First-principles data

Calculations on oxygen interstitial (O_i) in a-In-Ga-Zn-O with In:Ga:Zn = 1:1:2 (at a site where it rests at charge 0 as a peroxide ion, with O bonded to Ga at 1.90 Å, In at 2.47 Å, and O bonded to Ga at 1.89 Å, Zn at 2.03 Å, Fermi level at the conduction band minimum, against ½O2) with HSE06 (relaxed in HSE06) (remark: a learned potential made the glass; not checked against measurements, and a related check on crystals missed; one site in one model; a lower form of another sort isn't counted) yield an E^f (q = -1) of 0.98 eV.
With optB88-vdW//rev-vdW-DF2, we obtain for the reaction Rh(acac)* → Rh* + acac* on Al/Rh-terminated RhAl(110) (acac: acetylacetonate) (remark: the same calculation in rev-vdW-DF2 missed its lab check; an earlier saddle may be higher) a forward barrier Ea,fwd, referenced to the adsorbed reactant of 1.03 eV.
Calculations on zb-GaN:Mg,Nb with Mg on 16.7% and Nb on 8.33% of cation sites (zero stress, one Ga₃₆Mg₈Nb₄N₄₈ special quasirandom structure (SQS)) with LDA (remark: not checked against measurements) yield an energy relative to the wurtzite phase of 75.2 meV per formula unit.
With GGA-PBEsol, we obtain for tetragonal (P42/nmc) HfO2 with Ce on 6.25% of the cation sites (clamped to the polar phase's (001) plane at -2% biaxial strain, in its own lowest orientation, one quasi-random Hf30Ce2O64 cell) (remark: not checked against measurements) a direction-averaged optical permittivity of 5.38.